{"formula": "Sc(OH)₂(H₂O)-OSi(OH)₃ in water", "case": "before any attack on the bond shown by the dash", "xc": "B3LYP-D4/C-PCM", "interatomic distance r(Sc-O) for the bond to the departing group [Å]": 1.986}